DFT (r2SCAN) predicts that the (10-10) surface of bismuth scandium sulfide Bi3ScS6 (R-3, No. 148) has a specific surface energy of 0.33 J m⁻². DFT-PBEsol predicts that intermetallic Sr2Cu2In (Immm, No. 71) has a compression modulus of 43 GPa. DFT (r2SCAN) predicts that intermetallic W3Sn (Pm-3n, No. 223) has a V/N of 16.7 Å³/atom. r2SCAN+rVV10 gives Nd2InGa2 (P4/mbm) a density of 7.33 g cm⁻³, an energy above the convex hull of competing phases of 12 meV/atom and a density of states at the Fermi level of 0.66 per eV per atom. DFT (r2SCAN) gives Si2Se (Cmcm) an average sound velocity v_m of 2.47 km s⁻¹, a highest acoustic velocity v_max over all propagation directions of 6.93 km s⁻¹, a minimum sound velocity over all directions of 1.46 km s⁻¹, a polycrystalline acoustic impedance of 13.4 MRayl and a Cahill's glass limit of the phonon thermal conductivity at room temperature of 0.60 W m⁻¹ K⁻¹. DFT (r2SCAN) predicts that sulvanite NbCu3S4 has a magnetic moment per atom of 0.00 μB/atom. r2SCAN+rVV10 gives the (210) surface of zinc beryllium telluride Zn3BeTe4 (P-43m, No. 215) a specific surface energy of 0.58 J m⁻². r2SCAN+rVV10 predicts that the iridium sulfide Ir2S3 (Pbcn, No. 60) has a compression modulus of 198 GPa.